compound; space group; case; functional; remark; result
SiC; F-43m, #216; In substituting for Si at the (110) antiphase boundary, after in-plane rigid-body translation from the ideal configuration, in the -1 charge state; DFT (r2SCAN); "not checked against measurements; the reference site may not be converged"; "ΔE_seg (site adjacent to the fault plane, nearest position, negative = segregation favored) 0.350 eV; segregation energy at the lowest-energy site near the fault (negative = bound) -0.245 eV"
Zn_Si defect 0.6 Å beneath the Co/Si-terminated (100) surface of CoSi; -; -; r2SCAN+rVV10 on rescaled rev-vdW-DF2 geometries; "the same calculation in rev-vdW-DF2 missed its lab check on pure metals; the slab may have a lower magnetic state"; solute segregation energy (zero at the corresponding site 4.4 Å deep, negative where this site is more stable) -0.13 eV
Ru; P6_3/mmc, #194; Ga substituting for Ru at the (10-12) coherent twin boundary; PBEsol on r2SCAN geometries; "not checked against measurements; the reference site may not be converged"; segregation energy at the smaller site in the fault plane (negative = bound) -0.587 eV
Cu; Fm-3m; Cd on Cu's site at the top of the slip by 1/6[11-2] on (111); DFT (r2SCAN); not checked against measurements; "ΔE_seg (site adjacent to the fault plane, nearest position, negative = segregation favored) -0.100 eV; change in fault energy per 1% of sites, estimated for a dilute random solid solution -4.5 mJ/m²"